Relaxed structures from a DFT study of CO adsorbed on Al-terminated RuAl(100) precovered with 5.6 C per nm²

They can include metastable forms and reference structures, such as a clean host or a free molecule. Learned potentials proposed many of the starting structures, and made any amorphous part.

A slab (Al48C7ORu36), relaxed in rev-vdW-DF2 with the first 48 atoms held:
92
Lattice="10.7907 0 0 -4.1503 9.9606 0 0 0 25" pbc="T T F"
Al 0 0 6
Al 4.15 0.83 6
Al 8.3 1.66 6
Al 1.66 2.49 6
Al 5.81 3.32 6
Al -0.83 4.15 6
Al 3.32 4.98 6
Al 7.471 5.81 6
Al 0.83 6.64 6
Al 4.98 7.471 6
Al -1.66 8.3 6
Al 2.49 9.131 6
Ru 2.075 0.415 7.496
Ru 6.225 1.245 7.496
Ru -0.415 2.075 7.496
Ru 3.735 2.905 7.496
Ru 7.886 3.735 7.496
Ru 1.245 4.565 7.496
Ru 5.395 5.395 7.496
Ru -1.245 6.225 7.496
Ru 2.905 7.056 7.496
Ru 7.055 7.886 7.496
Ru 0.415 8.716 7.496
Ru 4.565 9.546 7.496
Al 0 0 8.993
Al 4.15 0.83 8.993
Al 8.3 1.66 8.993
Al 1.66 2.49 8.993
Al 5.81 3.32 8.993
Al -0.83 4.15 8.993
Al 3.32 4.98 8.993
Al 7.471 5.81 8.993
Al 0.83 6.64 8.993
Al 4.98 7.471 8.993
Al -1.66 8.3 8.993
Al 2.49 9.131 8.993
Ru 2.075 0.415 10.489
Ru 6.225 1.245 10.489
Ru -0.415 2.075 10.489
Ru 3.735 2.905 10.489
Ru 7.886 3.735 10.489
Ru 1.245 4.565 10.489
Ru 5.395 5.395 10.489
Ru -1.245 6.225 10.489
Ru 2.905 7.056 10.489
Ru 7.055 7.886 10.489
Ru 0.415 8.716 10.489
Ru 4.565 9.546 10.489
Al 8.323 1.666 11.941
Al 5.797 3.349 11.936
Al -0.809 4.117 11.945
Al 0.816 6.697 11.853
Al 4.096 0.825 11.958
Al 1.648 2.519 12.048
Al 3.346 4.958 11.95
Al 7.497 5.816 11.977
Al 4.952 7.426 12.002
Al -1.695 8.32 12.003
Al 2.498 9.095 11.96
Al -4.119 9.955 11.986
Ru 6.222 1.259 13.307
Ru -1.129 6.178 13.385
Ru 2.785 6.95 13.432
Ru 0.421 8.726 13.45
Ru 6.992 7.835 13.54
Ru 4.549 9.554 13.468
Ru -0.525 2.113 13.649
Ru 3.8 2.965 13.562
Ru 7.901 3.723 13.59
Ru 1.237 4.771 13.573
Ru 2.078 0.452 13.662
Ru 5.447 5.31 13.714
Al 4.31 0.759 14.92
Al 1.698 2.506 14.928
Al 7.703 5.932 14.944
Al 4.752 7.545 14.895
Al -1.646 8.262 14.883
Al 6.606 9.887 14.882
C 9.15 3.1 14.974
C 4.381 4.242 14.979
Al 2.421 9.179 15.041
Al 8.09 1.375 15.057
Al 5.965 3.032 15.091
Al 0.748 6.981 15.204
C 1.286 4.326 15.58
Al -0.632 4.624 15.621
C 6.179 1.147 15.687
Al 2.953 5.354 15.658
C -1.223 6.481 15.696
C 2.8 7.305 15.669
C 6.524 9.925 16.905
O 6.489 9.953 18.052
